DFT results

compound & case & functional & remark & result \\
\hline
AlN & interstitial N complexed with substitutional B on the Al site, charge 0, spin 1/2, about Cs symmetry, nucleus: N with 1 N at 1.36 Å and 3 Al at 1.88 to 1.94 Å, 1.36 Å from the atom with the most spin & r²SCAN on HSE06 geometries & in a test radical the isotropic part was over 25% off the all-electron value & isotropic hyperfine parameter A$_{iso}$ of ¹⁴N 12.3 MHz; ¹⁴N dipolar HFCC A$_{dip}$ (A∥ = A$_{iso}$ + 2A_dip) 13.3 MHz \\
GaN & substitutional Mn on the Ga site complexed with substitutional B on the Ga site, charge -1, spin 5/2, about C1 symmetry, nucleus: N with 3 Ga at 1.91 Å and 1 Mn at 2.08 Å, 2.08 Å from the atom with the most spin & HSE06 & - & isotropic hyperfine parameter A$_{iso}$ of ¹⁴N 1.54 MHz; ¹⁴N dipolar HFCC A$_{dip}$ (A∥ = A$_{iso}$ + 2A_dip) 0.35 MHz; ¹⁴N NQCC -1.57 MHz; electric field gradient asymmetry parameter 0.06; N↑ − N↓ in the atom's Voronoi cell 0.065 electrons; l = 0 projected spin population in the atom's PAW sphere 0.002 electrons \\